Relaxed structures from a DFT study of Ga on Hf's site next to W on Hf's site in HfZrO4 (Pc)

They can include metastable forms and reference structures, such as a clean host or a free molecule. Learned potentials proposed many of the starting structures, and made any amorphous part.

A periodic cell (GaHf22O96WZr24, charge +1), relaxed in HSE06:
144
Lattice="-5.2703 -10.0914 5.0721 -5.2277 5.0457 -10.1443 5.2845 -5.0457 -10.1443" pbc="T T T"
Zr -0.1 -1.249 -17.68
O -1.639 -5.131 -16.544
O -1.368 0.126 -16.447
O -0.687 -2.327 -15.94
W -2.408 -6.19 -15.229
Hf -2.394 -1.222 -15.197
Ga 0.35 -3.727 -15.093
O -1.094 -4.853 -14.139
O -3.627 -5.274 -14.031
O -3.785 -0.202 -13.94
O -1.15 0.17 -13.935
O -1.919 -7.135 -13.544
O -4.513 -7.914 -13.399
O -4.504 -2.91 -13.415
O 0.746 -2.865 -13.381
O -1.885 -2.159 -13.385
Zr -0.077 -6.163 -12.753
Zr -2.75 -8.895 -12.667
Zr 2.524 -3.859 -12.655
Zr -2.708 -3.832 -12.684
Zr -0.1 -1.179 -12.652
Zr -2.748 1.175 -12.673
Zr -5.394 -6.275 -12.625
O -1.358 -4.858 -11.474
O -4.006 -10.251 -11.4
O -1.391 -9.907 -11.397
O -4.004 -5.216 -11.449
O 1.244 -5.234 -11.388
O 3.867 -4.877 -11.37
O -4.001 -0.181 -11.384
O -1.378 0.203 -11.382
O -0.719 -7.253 -10.96
O -3.339 -7.873 -10.897
O -5.97 -7.263 -10.867
O -3.309 -2.855 -10.874
O 1.944 -2.848 -10.857
O -5.95 -2.204 -10.888
O -0.691 -2.183 -10.856
O -3.336 2.233 -10.898
Hf 0.181 -8.903 -10.159
Hf -2.409 -6.212 -10.175
Hf -2.422 -11.256 -10.126
Hf -5.053 -8.929 -10.123
Hf 2.822 -6.234 -10.128
Hf -5.046 -3.867 -10.148
Hf 0.216 -3.856 -10.139
Hf -2.416 -1.163 -10.121
Hf -5.049 1.173 -10.133
O -3.794 -10.259 -8.865
O -1.169 -9.9 -8.865
O -3.804 -5.221 -8.898
O 1.452 -5.226 -8.866
O -6.433 -4.872 -8.869
O -1.178 -4.863 -8.91
O -1.161 0.175 -8.853
O 4.089 -4.894 -8.842
O -3.797 -0.186 -8.832
O -6.413 0.189 -8.839
O 0.711 -7.904 -8.351
O -1.9 -7.223 -8.38
O -4.514 2.202 -8.381
O -1.886 -12.271 -8.338
O -4.528 -7.904 -8.34
O -7.153 -7.227 -8.33
O 3.348 -7.233 -8.333
O -4.547 -2.859 -8.338
O 0.728 -2.867 -8.33
O -7.133 -2.205 -8.346
O -1.904 -2.185 -8.337
Zr -7.982 -3.888 -7.657
Zr -0.145 -11.281 -7.602
Zr -2.757 -8.894 -7.593
Zr 2.448 -8.883 -7.614
Zr -5.385 -6.236 -7.59
Zr -0.148 -6.21 -7.612
Zr -2.78 -3.856 -7.614
Zr 2.483 -3.887 -7.576
Zr -5.367 -1.164 -7.555
Zr -0.148 -1.193 -7.579
Zr -2.805 1.203 -7.543
O -4.02 -10.267 -6.311
O 1.185 -10.312 -6.268
O -1.404 -9.913 -6.317
O -4.025 -5.209 -6.331
O 1.22 -5.24 -6.322
O -9.276 -5.11 -6.312
O -1.411 -4.86 -6.339
O -6.659 -4.815 -6.311
O -4.173 -0.05 -6.264
O -1.439 0.172 -6.303
O -0.693 -12.313 -5.797
O -3.344 -7.882 -5.807
O 1.898 -7.918 -5.807
O -5.957 -7.21 -5.775
O -0.724 -7.246 -5.825
O 1.914 -2.865 -5.792
O -3.399 -2.786 -5.841
O -0.726 -2.203 -5.788
O -3.339 2.241 -5.785
O -8.514 -2.643 -5.708
O -6.013 -2.136 -5.673
Hf 0.159 -8.898 -5.072
Hf -2.445 -6.217 -5.067
Hf 0.18 -3.876 -5.059
Hf 0.125 -13.988 -5.005
Hf -2.43 -11.269 -5.047
Hf -5.068 -8.911 -5.047
Hf -7.697 -6.214 -5.047
Hf -5.062 -3.87 -5.045
Hf -2.462 -1.163 -5.036
O -3.785 -10.255 -3.786
O -1.123 -9.961 -3.784
O -9.057 -5.201 -3.788
O -3.817 -5.208 -3.805
O -1.187 -4.882 -3.795
O -6.447 -4.837 -3.782
O -3.765 -0.175 -3.753
O -1.16 0.175 -3.772
O -1.914 -12.306 -3.261
O -4.532 -7.9 -3.253
O -1.895 -7.251 -3.29
O -7.177 -7.218 -3.257
O -4.54 -2.851 -3.264
O 0.716 -2.868 -3.27
O -1.904 -2.188 -3.261
Zr -2.773 -8.902 -2.501
Zr -5.412 -6.231 -2.518
Zr -0.14 -6.242 -2.525
Zr -2.772 -3.863 -2.509
Zr -0.138 -1.189 -2.502
O -4.042 -5.227 -1.252
O -4.06 -10.269 -1.239
O -1.42 -9.93 -1.24
O -1.402 -4.874 -1.245
O -3.342 -7.902 -0.702
O -5.969 -7.237 -0.716
O -3.348 -2.865 -0.709
O -0.722 -2.196 -0.724
Hf -2.47 -11.284 0.015
Hf -5.091 -8.911 0.024
Hf -2.445 -6.223 0.033
O -3.82 -10.282 1.281
O -3.837 -5.227 1.286
O -4.529 -7.914 1.836

A periodic cell (GaHf22O96WZr24, net moment 1 μB), relaxed in HSE06:
144
Lattice="-5.2703 -10.0914 5.0721 -5.2277 5.0457 -10.1443 5.2845 -5.0457 -10.1443" pbc="T T T"
Zr -0.082 -1.182 -17.758
O -1.366 0.124 -16.459
O -1.428 -4.84 -16.421
O -0.669 -2.309 -15.941
Hf -2.435 -6.214 -15.207
W 0.223 -3.867 -15.214
Hf -2.429 -1.188 -15.195
O -1.1 -4.8 -13.97
O -3.771 -5.204 -13.931
O -3.775 -0.191 -13.941
O -1.146 0.165 -13.934
O 0.708 -2.962 -13.525
O -4.504 -7.894 -13.412
O -1.885 -7.187 -13.406
O -4.52 -2.86 -13.404
O -1.886 -2.17 -13.397
Zr -2.74 -8.887 -12.664
Zr -5.384 -6.226 -12.666
Zr -0.095 -6.223 -12.709
Zr 2.536 -3.939 -12.747
Zr -2.751 -3.846 -12.654
Zr -0.12 -1.196 -12.665
Zr -2.744 1.185 -12.666
O 1.263 -5.233 -11.455
O -4.009 -10.271 -11.395
O -1.38 -9.911 -11.395
O -4.014 -5.229 -11.387
O -1.373 -4.863 -11.417
O 3.872 -4.863 -11.389
O -4.006 -0.183 -11.389
O -1.37 0.173 -11.394
O -3.316 -7.899 -10.857
O -5.958 -7.26 -10.881
O -0.685 -7.23 -10.878
O -3.33 -2.844 -10.869
O 1.91 -2.841 -10.947
O -5.962 -2.203 -10.855
O -0.698 -2.206 -10.896
O -3.313 2.196 -10.881
Hf 0.216 -3.873 -10.153
Hf -2.425 -11.259 -10.13
Hf -5.053 -8.915 -10.129
Hf 0.197 -8.907 -10.133
Hf -2.416 -6.209 -10.133
Hf 2.841 -6.23 -10.135
Hf -5.053 -3.873 -10.121
Hf -2.427 -1.17 -10.132
Hf -5.042 1.174 -10.118
O -3.811 -10.294 -8.858
O -1.182 -9.924 -8.87
O 1.464 -5.217 -8.896
O -6.425 -4.873 -8.865
O -1.162 -4.87 -8.878
O 4.095 -4.87 -8.863
O -6.432 0.184 -8.853
O -3.789 -5.211 -8.85
O -3.786 -0.187 -8.85
O -1.174 0.19 -8.836
O 0.734 -2.86 -8.353
O -1.891 -2.199 -8.379
O -4.508 2.218 -8.377
O -1.92 -12.293 -8.347
O -4.533 -7.909 -8.339
O 0.719 -7.905 -8.334
O -7.144 -7.231 -8.339
O -1.903 -7.233 -8.344
O 3.358 -7.22 -8.325
O -4.54 -2.857 -8.335
O -7.177 -2.174 -8.324
Zr -0.147 -11.283 -7.589
Zr -2.773 -8.905 -7.591
Zr 2.483 -8.899 -7.589
Zr -5.381 -6.216 -7.578
Zr -0.147 -6.226 -7.6
Zr -8.025 -3.869 -7.594
Zr 2.493 -3.869 -7.593
Zr -2.765 -3.815 -7.558
Zr -5.421 -1.188 -7.588
Zr -0.184 -1.208 -7.553
Zr -2.757 1.173 -7.548
O -4.281 0.109 -6.426
O -4.04 -10.268 -6.324
O 1.202 -10.268 -6.318
O -1.422 -9.916 -6.321
O -9.28 -5.223 -6.316
O -4.025 -5.173 -6.305
O 1.226 -5.231 -6.333
O -6.655 -4.857 -6.324
O -1.408 -4.871 -6.32
O -1.541 0.064 -6.26
O -0.715 -12.282 -5.789
O -3.352 -7.882 -5.807
O 1.9 -7.888 -5.789
O -5.961 -7.231 -5.784
O -0.721 -7.243 -5.797
O 1.927 -2.862 -5.798
O -8.603 -2.841 -5.803
O -3.347 -2.716 -5.801
O -5.983 -2.17 -5.788
O -0.706 -2.233 -5.783
O -3.402 2.206 -5.737
Hf 0.184 -13.954 -5.062
Hf -2.463 -11.285 -5.068
Hf 0.17 -8.914 -5.055
Hf -7.694 -6.218 -5.053
Hf -2.444 -6.222 -5.052
Hf 0.185 -3.882 -5.058
Hf -5.07 -8.919 -5.048
Hf -5.045 -3.817 -5.049
Ga -2.327 -1.317 -4.946
O -3.788 -0.236 -3.953
O -3.815 -10.264 -3.796
O -1.186 -9.922 -3.792
O -9.067 -5.203 -3.791
O -3.807 -5.215 -3.79
O -1.18 -4.879 -3.788
O -6.441 -4.847 -3.801
O -1.159 0.166 -3.756
O -1.916 -12.289 -3.276
O -4.544 -7.899 -3.268
O -1.92 -7.236 -3.259
O 0.725 -2.877 -3.266
O -7.185 -7.213 -3.25
O -4.551 -2.887 -3.23
O -1.911 -2.191 -3.241
Zr -2.796 -8.911 -2.512
Zr -5.414 -6.22 -2.533
Zr -0.156 -6.237 -2.506
Zr -2.769 -3.863 -2.509
Zr -0.138 -1.197 -2.516
O -4.083 -10.266 -1.247
O -1.428 -9.924 -1.246
O -4.052 -5.239 -1.24
O -1.414 -4.874 -1.239
O -6.031 -7.292 -0.759
O -3.371 -7.903 -0.71
O -3.343 -2.864 -0.7
O -0.717 -2.202 -0.716
Hf -2.459 -11.276 0.018
Hf -5.123 -8.939 0.025
Hf -2.474 -6.227 0.016
O -3.823 -10.279 1.28
O -3.837 -5.222 1.285
O -4.572 -7.913 1.803

A periodic cell (GaHf22O96WZr24, charge -1, net moment 2 μB), relaxed in HSE06:
144
Lattice="-5.2703 -10.0914 5.0721 -5.2277 5.0457 -10.1443 5.2845 -5.0457 -10.1443" pbc="T T T"
Zr -0.093 -1.219 -17.713
O -1.414 -4.851 -16.459
O -1.37 0.171 -16.458
O -0.691 -2.22 -15.916
Hf -2.424 -6.207 -15.216
W 0.243 -3.901 -15.194
Hf -2.402 -1.197 -15.207
O -1.163 -4.831 -13.964
O -3.78 -0.186 -13.95
O -3.794 -5.22 -13.941
O -1.146 0.173 -13.935
O 0.748 -2.906 -13.486
O -4.514 -7.899 -13.405
O -1.89 -7.204 -13.413
O -4.521 -2.867 -13.41
O -1.894 -2.164 -13.384
Zr -2.744 -8.894 -12.669
Zr -5.382 -6.223 -12.671
Zr -0.109 -6.214 -12.718
Zr -2.751 -3.858 -12.673
Zr 2.527 -3.924 -12.743
Zr -0.109 -1.203 -12.682
Zr -2.743 1.18 -12.68
O 1.259 -5.232 -11.456
O -4.012 -10.252 -11.398
O -1.385 -9.913 -11.398
O -4.01 -5.224 -11.393
O -1.372 -4.858 -11.414
O 3.871 -4.86 -11.386
O -4.003 -0.183 -11.412
O -1.371 0.185 -11.395
O -3.317 -7.89 -10.859
O -5.95 -7.239 -10.873
O -0.687 -7.229 -10.881
O 1.927 -2.853 -10.917
O -3.321 -2.847 -10.871
O -5.953 -2.197 -10.865
O -0.683 -2.197 -10.887
O -3.314 2.198 -10.894
Hf 0.217 -3.871 -10.155
Hf -2.436 -11.271 -10.14
Hf -5.056 -8.909 -10.134
Hf 0.196 -8.908 -10.14
Hf -2.416 -6.206 -10.136
Hf 2.845 -6.228 -10.136
Hf -5.047 -3.864 -10.122
Hf -2.419 -1.171 -10.147
Hf -5.04 1.172 -10.139
O -3.803 -10.275 -8.869
O -1.177 -9.916 -8.872
O -3.788 -5.208 -8.855
O 1.463 -5.22 -8.901
O -6.423 -4.869 -8.869
O -1.159 -4.868 -8.88
O 4.098 -4.884 -8.856
O -3.788 -0.185 -8.894
O -6.431 0.187 -8.875
O -1.17 0.182 -8.843
O -1.896 -2.193 -8.376
O -4.517 2.211 -8.397
O -1.91 -12.284 -8.347
O -4.531 -7.904 -8.337
O 0.715 -7.906 -8.338
O -7.146 -7.227 -8.344
O -1.904 -7.228 -8.345
O 3.349 -7.225 -8.329
O -4.537 -2.856 -8.333
O 0.729 -2.864 -8.348
O -7.179 -2.177 -8.338
Zr -0.144 -11.284 -7.598
Zr -2.768 -8.905 -7.599
Zr 2.489 -8.907 -7.595
Zr -5.385 -6.215 -7.583
Zr -0.142 -6.226 -7.604
Zr -8.023 -3.858 -7.593
Zr 2.495 -3.871 -7.6
Zr -2.765 -3.813 -7.56
Zr -5.397 -1.159 -7.586
Zr -0.18 -1.204 -7.557
Zr -2.777 1.155 -7.551
O -4.192 0.006 -6.44
O -4.032 -10.272 -6.331
O 1.209 -10.271 -6.326
O -1.415 -9.913 -6.325
O -9.286 -5.225 -6.32
O -4.026 -5.181 -6.31
O 1.23 -5.229 -6.344
O -6.658 -4.861 -6.326
O -1.406 -4.873 -6.328
O -1.496 0.088 -6.262
O -0.709 -12.281 -5.788
O -3.346 -7.887 -5.805
O 1.899 -7.897 -5.791
O -5.956 -7.232 -5.788
O -0.719 -7.242 -5.8
O 1.927 -2.853 -5.802
O -8.603 -2.845 -5.801
O -3.335 -2.749 -5.785
O -5.983 -2.18 -5.793
O -0.712 -2.229 -5.789
O -3.387 2.231 -5.804
Hf 0.185 -13.964 -5.056
Hf -2.456 -11.283 -5.071
Hf -5.072 -8.924 -5.056
Hf 0.172 -8.916 -5.066
Hf -7.696 -6.223 -5.051
Hf -2.446 -6.219 -5.059
Hf 0.189 -3.878 -5.067
Hf -5.048 -3.82 -5.052
Ga -2.347 -1.305 -4.962
O -3.788 -0.238 -3.94
O -3.815 -10.266 -3.801
O -1.193 -9.917 -3.797
O -9.057 -5.202 -3.795
O -3.806 -5.216 -3.794
O -6.436 -4.852 -3.802
O -1.181 -4.875 -3.801
O -1.162 0.18 -3.754
O -1.916 -12.283 -3.273
O -4.543 -7.903 -3.272
O -7.179 -7.221 -3.258
O -1.919 -7.233 -3.266
O 0.723 -2.871 -3.275
O -1.914 -2.184 -3.252
O -4.557 -2.884 -3.231
Zr -2.793 -8.91 -2.521
Zr -5.417 -6.227 -2.534
Zr -0.151 -6.232 -2.525
Zr -2.771 -3.856 -2.518
Zr -0.143 -1.19 -2.525
O -4.068 -10.269 -1.253
O -1.422 -9.914 -1.252
O -1.412 -4.874 -1.257
O -4.05 -5.234 -1.247
O -3.365 -7.903 -0.72
O -6.009 -7.274 -0.746
O -3.342 -2.863 -0.704
O -0.723 -2.204 -0.733
Hf -2.455 -11.269 0.012
Hf -5.122 -8.941 0.016
Hf -2.467 -6.228 0.009
O -3.822 -10.273 1.275
O -3.835 -5.223 1.276
O -4.57 -7.912 1.801

A periodic cell (GaHf22O96WZr24, charge +1), relaxed in DD-r2SCAN (20.5% exact exchange):
144
Lattice="-5.2573 -10.0683 5.0593 -5.2122 5.0342 -10.1186 5.2723 -5.0342 -10.1186" pbc="T T T"
Zr -0.095 -1.241 -17.642
O -1.627 -5.116 -16.502
O -1.353 0.13 -16.41
O -0.681 -2.326 -15.895
W -2.405 -6.173 -15.196
Hf -2.384 -1.217 -15.164
Ga 0.351 -3.72 -15.054
O -1.102 -4.832 -14.109
O -3.631 -5.269 -13.996
O -3.781 -0.208 -13.912
O -1.153 0.178 -13.907
O -1.921 -7.108 -13.501
O -4.506 -7.903 -13.361
O -4.499 -2.913 -13.374
O 0.735 -2.869 -13.342
O -1.886 -2.143 -13.347
Zr -0.078 -6.148 -12.726
Zr -2.698 -3.825 -12.658
Zr -2.738 -8.873 -12.638
Zr -5.374 -6.254 -12.601
Zr 2.518 -3.85 -12.629
Zr -0.098 -1.174 -12.624
Zr -2.738 1.171 -12.647
O -3.986 -10.231 -11.372
O -1.378 -9.88 -11.372
O -3.982 -5.207 -11.421
O 1.25 -5.225 -11.366
O -1.345 -4.842 -11.447
O -3.982 -0.183 -11.359
O -1.365 0.207 -11.358
O 3.867 -4.859 -11.346
O -3.326 -7.858 -10.86
O -0.714 -7.232 -10.924
O -5.931 -2.194 -10.852
O -3.323 2.225 -10.864
O -5.948 -7.241 -10.834
O -3.296 -2.85 -10.838
O 1.943 -2.845 -10.822
O -0.685 -2.173 -10.82
Hf -2.403 -6.194 -10.152
Hf -2.417 -11.228 -10.105
Hf -5.04 -8.909 -10.102
Hf 0.182 -8.884 -10.135
Hf 2.816 -6.214 -10.108
Hf -5.032 -3.859 -10.127
Hf 0.216 -3.85 -10.119
Hf -2.41 -1.157 -10.101
Hf -5.034 1.17 -10.113
O -3.801 -5.216 -8.88
O 1.442 -5.219 -8.851
O -6.422 -4.854 -8.854
O -1.182 -4.843 -8.893
O -3.791 -10.242 -8.848
O -1.172 -9.87 -8.85
O 4.073 -4.872 -8.828
O -3.793 -0.191 -8.817
O -6.401 0.199 -8.822
O -1.167 0.185 -8.836
O -1.901 -7.195 -8.352
O -4.507 2.19 -8.357
O -1.89 -12.229 -8.309
O -4.523 -7.895 -8.313
O 0.703 -7.895 -8.322
O -7.14 -7.199 -8.304
O 3.333 -7.202 -8.308
O -4.542 -2.863 -8.312
O 0.719 -2.871 -8.303
O -7.12 -2.188 -8.32
O -1.906 -2.168 -8.311
Zr -0.143 -11.252 -7.587
Zr -2.748 -8.874 -7.578
Zr 2.448 -8.861 -7.598
Zr -5.369 -6.218 -7.575
Zr -0.145 -6.193 -7.596
Zr -7.961 -3.877 -7.641
Zr 2.48 -3.877 -7.562
Zr -2.77 -3.847 -7.6
Zr -0.146 -1.187 -7.566
Zr -5.351 -1.16 -7.54
Zr -2.797 1.2 -7.528
O -4 -10.245 -6.298
O -1.391 -9.884 -6.305
O -4.006 -5.199 -6.317
O 1.228 -5.232 -6.31
O -9.243 -5.103 -6.298
O -6.632 -4.799 -6.299
O -1.398 -4.843 -6.325
O -4.157 -0.052 -6.25
O -1.427 0.176 -6.291
O 1.193 -10.295 -6.25
O -0.689 -12.277 -5.773
O -3.332 -7.866 -5.783
O 1.896 -7.905 -5.782
O -5.938 -7.188 -5.751
O -0.719 -7.223 -5.8
O 1.914 -2.862 -5.769
O -3.391 -2.779 -5.821
O -0.722 -2.193 -5.765
O -3.329 2.229 -5.756
O -8.492 -2.645 -5.688
O -6 -2.128 -5.648
Hf 0.158 -8.878 -5.061
Hf -2.44 -6.198 -5.058
Hf 0.18 -3.868 -5.052
Hf 0.128 -13.954 -5
Hf -2.425 -11.24 -5.039
Hf -5.056 -8.891 -5.038
Hf -7.678 -6.197 -5.039
Hf -5.05 -3.863 -5.037
Hf -2.458 -1.154 -5.029
O -3.785 -10.239 -3.782
O -1.132 -9.927 -3.781
O -9.041 -5.195 -3.783
O -3.815 -5.201 -3.8
O -1.192 -4.86 -3.791
O -6.438 -4.818 -3.78
O -3.768 -0.172 -3.757
O -1.167 0.184 -3.77
O -1.898 -7.221 -3.275
O -4.536 -2.853 -3.25
O 0.705 -2.871 -3.257
O -1.916 -12.263 -3.247
O -4.528 -7.892 -3.239
O -7.166 -7.19 -3.241
O -1.91 -2.169 -3.248
Zr -2.765 -8.883 -2.5
Zr -5.397 -6.215 -2.515
Zr -0.139 -6.225 -2.523
Zr -2.763 -3.853 -2.506
Zr -0.137 -1.183 -2.502
O -4.041 -10.249 -1.239
O -1.408 -9.901 -1.241
O -4.024 -5.217 -1.25
O -1.392 -4.858 -1.244
O -3.331 -7.886 -0.691
O -5.952 -7.217 -0.705
O -3.337 -2.86 -0.697
O -0.718 -2.187 -0.716
Hf -2.463 -11.254 0.01
Hf -5.079 -8.893 0.019
Hf -2.44 -6.205 0.029
O -3.819 -10.264 1.272
O -3.833 -5.22 1.279
O -4.527 -7.905 1.836

A periodic cell (GaHf22O96WZr24, net moment 1 μB), relaxed in DD-r2SCAN (20.5% exact exchange):
144
Lattice="-5.2573 -10.0683 5.0593 -5.2122 5.0342 -10.1186 5.2723 -5.0342 -10.1186" pbc="T T T"
Zr -0.078 -1.178 -17.72
O -1.413 -4.826 -16.383
O -1.35 0.128 -16.422
O -0.664 -2.299 -15.898
Hf -2.426 -6.198 -15.174
W 0.224 -3.862 -15.181
Hf -2.419 -1.183 -15.164
O -3.766 -5.199 -13.904
O -1.101 -4.785 -13.94
O -3.769 -0.199 -13.913
O -1.147 0.169 -13.907
O 0.703 -2.965 -13.485
O -4.497 -7.887 -13.374
O -1.885 -7.16 -13.366
O -4.513 -2.866 -13.364
O -1.883 -2.158 -13.362
Zr -0.09 -6.21 -12.682
Zr 2.532 -3.93 -12.721
Zr -2.728 -8.869 -12.639
Zr -5.366 -6.211 -12.641
Zr -2.739 -3.84 -12.628
Zr -0.113 -1.194 -12.639
Zr -2.731 1.18 -12.64
O -3.987 -10.251 -11.371
O -1.365 -9.885 -11.371
O -3.992 -5.221 -11.363
O 1.271 -5.225 -11.429
O -1.358 -4.849 -11.392
O 3.873 -4.848 -11.367
O -3.985 -0.186 -11.364
O -1.355 0.176 -11.37
O 1.91 -2.839 -10.912
O -0.691 -2.198 -10.862
O -3.302 -7.886 -10.822
O -5.937 -7.24 -10.847
O -0.678 -7.211 -10.843
O -3.315 -2.842 -10.835
O -5.94 -2.194 -10.82
O -3.298 2.187 -10.847
Hf -2.416 -11.231 -10.111
Hf -5.038 -8.898 -10.11
Hf 0.199 -8.889 -10.113
Hf -2.408 -6.194 -10.113
Hf 2.835 -6.212 -10.116
Hf -5.038 -3.867 -10.101
Hf 0.216 -3.867 -10.132
Hf -2.418 -1.166 -10.112
Hf -5.026 1.169 -10.097
O -1.183 -9.895 -8.856
O 1.453 -5.213 -8.88
O -6.414 -4.855 -8.851
O -1.166 -4.85 -8.862
O -3.806 -10.278 -8.845
O -3.785 -5.207 -8.836
O 4.078 -4.851 -8.85
O -3.78 -0.194 -8.834
O -6.418 0.191 -8.837
O -1.176 0.196 -8.822
O -1.89 -2.184 -8.355
O -4.5 2.204 -8.353
O -1.919 -12.256 -8.322
O -4.526 -7.902 -8.314
O 0.711 -7.899 -8.307
O -7.13 -7.204 -8.313
O -1.903 -7.206 -8.318
O 3.343 -7.193 -8.301
O -4.533 -2.863 -8.31
O 0.726 -2.865 -8.325
O -7.163 -2.159 -8.297
Zr -0.142 -11.256 -7.575
Zr -2.762 -8.886 -7.579
Zr 2.48 -8.88 -7.576
Zr -5.363 -6.201 -7.565
Zr -0.143 -6.21 -7.587
Zr -8 -3.862 -7.581
Zr 2.489 -3.862 -7.579
Zr -5.4 -1.185 -7.572
Zr -2.753 -3.808 -7.545
Zr -0.181 -1.203 -7.538
Zr -2.745 1.17 -7.535
O -4.261 0.105 -6.412
O -4.019 -10.248 -6.312
O 1.208 -10.248 -6.307
O -1.408 -9.889 -6.31
O -9.245 -5.215 -6.306
O -4.003 -5.163 -6.293
O 1.233 -5.223 -6.321
O -1.394 -4.855 -6.308
O -6.626 -4.841 -6.312
O -1.527 0.068 -6.249
O -0.709 -12.25 -5.767
O -3.338 -7.867 -5.785
O 1.9 -7.874 -5.767
O -5.94 -7.211 -5.762
O -0.714 -7.222 -5.775
O 1.926 -2.858 -5.775
O -8.575 -2.838 -5.782
O -3.332 -2.706 -5.781
O -5.962 -2.161 -5.764
O -0.702 -2.22 -5.754
O -3.389 2.198 -5.714
Hf 0.185 -13.925 -5.056
Hf -2.455 -11.257 -5.06
Hf 0.185 -3.874 -5.05
Hf -5.056 -8.901 -5.041
Hf 0.171 -8.896 -5.049
Hf -7.672 -6.201 -5.047
Hf -2.436 -6.205 -5.044
Hf -5.029 -3.81 -5.043
Ga -2.317 -1.31 -4.933
O -3.78 -0.245 -3.951
O -3.813 -10.25 -3.792
O -1.191 -9.892 -3.791
O -9.048 -5.197 -3.791
O -3.803 -5.21 -3.789
O -1.183 -4.861 -3.786
O -6.429 -4.827 -3.8
O -1.163 0.164 -3.761
O -1.918 -12.25 -3.263
O -4.538 -7.891 -3.255
O 0.717 -2.883 -3.252
O -7.172 -7.185 -3.238
O -1.921 -7.209 -3.246
O -4.545 -2.891 -3.218
O -1.913 -2.176 -3.228
Zr -2.786 -8.892 -2.512
Zr -5.397 -6.204 -2.533
Zr -0.152 -6.221 -2.506
Zr -2.758 -3.857 -2.507
Zr -0.135 -1.195 -2.516
O -4.062 -10.247 -1.248
O -1.414 -9.897 -1.248
O -4.031 -5.231 -1.242
O -1.401 -4.859 -1.24
O -6.011 -7.272 -0.752
O -3.358 -7.89 -0.7
O -3.331 -2.861 -0.691
O -0.711 -2.193 -0.707
Hf -2.452 -11.248 0.012
Hf -5.11 -8.923 0.018
Hf -2.466 -6.212 0.012
O -3.82 -10.264 1.269
O -3.833 -5.218 1.274
O -4.569 -7.908 1.803
